[DFT (r2SCAN)] amorphous Ga₂O₃, Ga atom (bonded to 5 O; 3.26 Å from the defect) at interstitial H (charge +1; as a hydroxyl; nearest metals Ga at 2.3 Å, Ga at 2.4 Å, Ga at 2.5 Å, Ga at 2.7 Å and Ga at 3.1 Å) (remark: not checked against measurements; a learned potential made the glass; without the cell's charged background, about 0.2 eV higher per unit of positive charge; with the core hole its sign may differ): initial-state Ga 1s binding-energy shift (relative to its element's mean in the defect-free film) = -0.22 eV, initial-state Ga 1s binding-energy shift (relative to the same atom without the defect) = 0.06 eV
[r²SCAN on r²SCAN+rVV10 geometries] a-Si₄O₅N₂, one He atom, most stable site in a single supercell, center 2.94 Å from the nearest unperturbed host atom, shortest guest–host distance d(He–O) = 2.94 Å (remark: not checked against measurements; a learned potential made the glass): solution energy (from the free gas, negative if bound) = 0.00 eV